Calculated properties

KNaTi2Te4 (P-3m1), (10-10) surface
functional: DFT-r2SCAN
surface energy per unit area: 0.30 J m⁻²

Ba3Sc4O9(01-15) (R-3)
functional: DFT-r2SCAN
surface energy per unit area: 1.16 J m⁻²

HgAs2(001) (P4_12_12)
functional: DFT-r2SCAN
surface energy per unit area: 0.25 J m⁻²

Tl9BiTe6(110) (I4/m)
functional: r2SCAN+rVV10
surface energy per unit area: 0.31 J m⁻²

Zr3NbMo4N8(112) (Pm)
functional: DFT-r2SCAN
surface energy per unit area: 1.92 J m⁻²

SrLa3Y3HfO12(11-1) (P1)
functional: DFT-r2SCAN
surface energy per unit area: 1.27 J m⁻²

Hf2Mn3Si(10-10) (P6_3/mmc)
functional: DFT-r2SCAN
surface energy per unit area: 2.26 J m⁻²

Mn2WGa (Fm-3m), (110) surface
functional: DFT-r2SCAN
surface energy per unit area: 1.86 J m⁻²

BaHgSnTe4 (I222), (010) surface
functional: r2SCAN+rVV10
surface energy per unit area: 0.31 J m⁻²

BaTeO3(001) (P2_1/m)
functional: DFT-r2SCAN
surface energy per unit area: 0.21 J m⁻²

SbBr (P21/m), (10-2) surface
functional: r2SCAN+rVV10
surface energy per unit area: 0.13 J m⁻²

La2MgGeO6(010) (P2_1/c)
functional: DFT-r2SCAN
surface energy per unit area: 1.36 J m⁻²